1. η2-AlCu [C2/m], Ni substituting for Cu (site 2 of 3), 1 in 15: HSE06 substitutional energy -0.99 eV
2. Fe3O4 [Amm2], Sc substituting for Fe (site 1 of 2), 1 in 18: r²SCAN DOS within ~0.4 eV of EF 0.238 states/eV per atom, spin polarization P close to the Fermi level -14.83 %, total magnetic moment per cell 5 μB, maximum local spin moment 3.904 μB
3. monoclinic ZnP₂, substitutional bismuth impurity at the zinc site (site 1 of 2), substitution level 1/16: BLYP (remark: doubtful: it includes the strain energy of another functional's geometry) substitutional energy 3.44 eV
4. Ag₅Al [#189], (101̄0) surface, 8.6 Å thick film: HSEsol WF 4.41 eV
5. YbHg₃ [#194], (0001) surface, 9.9 Å thick film: GGA-PBEsol surface energy σ 0.67 J/m2
6. LaInZnSe3 [P21/m]: r²SCAN hole eff. mass (directional harmonic avg.) 0.478 m₀, Hill-averaged shear modulus GH 14.91 GPa, E_Hill 36.73 GPa, isotropic Poisson ratio (VRH) 0.232, longitudinal wave speed cL in a polycrystal 2.916 km s⁻¹, polycrystalline shear wave velocity 1.723 km s⁻¹
7. GePbC [#164]: GGA-PBEsol calculated band-gap energy 0.00 eV
8. LaCu₇O₁₂ [#204], neutral copper monovacancy (6-fold site), 40-atom supercell, referenced to the pure elements: BEEF-vdW (remark: doubtful: it includes the strain energy of another functional's geometry) energy of formation 3.49 eV
9. AuSnSbTe₃ [#11], substitutional bromine impurity at the tellurium site (next to 3 Au, 1 Sb and 2 Sn), substitution level 1/12: MACE-MPA-0 (machine-learned potential) substitutional energy -0.85 eV
10. orthorhombic LaTaO₄, substitutional palladium impurity at the tantalum site, 25% Pd-doped: GGA-PBEsol total magnetic moment per cell 1 μB
11. Ge₂C [#119]: HSE06 (remark: doubtful: the average over energy may be far from the value at the Fermi level itself, and can even change the other way) DOS within ~0.4 eV of EF 0.016 states/eV per atom
12. VPd₃Cu₂, (101)-oriented slab, ~13 Å slab cut parallel to {301} of the tetragonal parent structure, with Au occupying the outermost Cu sites: r²SCAN DOS within ~0.2 eV of EF 0.698 states/eV per atom